bilayer of a-HfO2 on top of a-InGaZn4O7, O atom (bonded to 1 N at 1.27 Å and 2 Zn at 2.04 to 2.15 Å; bonded to the added N; 1.2 Å into the amorphous InGaZn4O7 from the interface) at an O vacancy with 2 N in place of 2 O beside it (charge +6; 1.3 Å into the amorphous InGaZn4O7 from the interface) in a stack; HSE06 (remark: one small model of the interface; includes a wider rearrangement of the stack; an unsure alignment; atoms move off their sites; the defect has rebonded away from its first site); ground-state IAO charge of O -0.55 e